DFT results

## trigonal PdCo<sub>2</sub>NiGe<sub>2</sub> (palladium cobalt nickel germanide) (P3m1)
r2SCAN results
density of states within about 0.2 eV of the Fermi level: 0.503 states/eV per atom
spin polarisation near the Fermi level: -18.99 %
largest spin moment on one atom: 1.294 μB

## ScAuAg intermetallic, (110)-oriented film, about 7 Å thick, with copper in place of the outermost silver
r2SCAN results
work function: 4.00 eV

## tetragonal SrRh<sub>2</sub>As<sub>2</sub> (strontium rhodium arsenide) (I4/mmm), (100) slab, 4.0-Å-thick slab
r2SCAN results
work function: 4.55 eV

## orthorhombic AgAlSSe (I2<sub>1</sub>2<sub>1</sub>2<sub>1</sub>), Mg-for-Al substitution (Mg<sub>Al</sub>), 1/8 substitution
MACE-MPA-0 (machine-learned potential) results
substitution energy: -0.04 eV

## tetragonal Ta<sub>3</sub>Au intermetallic (P4/mmm), (110) slab, 7.1-Å-thick slab
r2SCAN+rVV10 results
work function: 4.68 eV

## trigonal HfZr<sub>3</sub>STe<sub>7</sub> (P3m1), Y-for-Hf substitution (Y<sub>Hf</sub>), 1/4 substitution
rev-vdW-DF2 results
density of states within about 0.4 eV of the Fermi level: 0.259 states/eV per atom

## orthorhombic Ca<sub>5</sub>Bi<sub>3</sub>O (calcium bismuth oxide) (Fmmm), W-for-Bi substitution (W<sub>Bi</sub>) (9-fold site), 1/12 substitution
PBEsol results
density of states within about 0.4 eV of the Fermi level: 0.418 states/eV per atom

## 4H-ZnS, Sn-for-S substitution (Sn<sub>S</sub>) (site 1 of 2), 1/16 substitution
LDA results
remark: doubtful: it includes the strain energy of another functional's geometry
substitution energy: 4.70 eV

## monoclinic ordered MoAs<sub>0.75</sub>P<sub>0.25</sub> (Pm), neutral P monovacancy (V<sub>P</sub>), relative to the pure elements, supercell of 32 atoms
HSE06 results
remark: doubtful: it includes the strain energy of another functional's geometry
formation energy: 3.98 eV

## tetragonal Hf<sub>2</sub>NbC<sub>3</sub> (hafnium niobium carbide) (I4/mmm), (001) slab, 20.4-Å-thick slab
r2SCAN results
density of states within about 0.2 eV of the Fermi level: 0.205 states/eV per atom

## CoNi<sub>2</sub> intermetallic, (001)-oriented film, about 10 Å thick, with platinum in place of the outermost nickel
HSE06 results
calculated band gap: 0.00 eV

## hexagonal VMo<sub>2</sub>NbSe<sub>8</sub> (vanadium molybdenum niobium selenide) (P-6m2)
rVV10 results
density of states within about 0.4 eV of the Fermi level: 0.360 states/eV per atom
spin polarisation near the Fermi level: -12.09 %
largest spin moment on one atom: 0.934 μB

## SnGeN2 (Ima2), Al substituting for Sn, 1 in 8
MS0 results
net spin moment of the cell: 0.984 μB
largest spin moment on one atom: 0.176 μB

## FePt3Ga (C2/c), (100) surface, 8.7 Å film
HISS results
remark: doubtful: it includes the strain energy of another functional's geometry
surface energy: 1.50 J/m2

## tetragonal Mg<sub>2</sub>AgGeTe<sub>4</sub> (I-42m)
r2SCAN+SOC results
density of states within about 0.4 eV of the Fermi level: 0.304 states/eV per atom

## tetragonal BSi<sub>2</sub>As (I-42d), (110) slab, 3.6-Å-thick slab
PET-MAD-S 1.6 (machine-learned potential) results
surface energy: 1.24 J/m2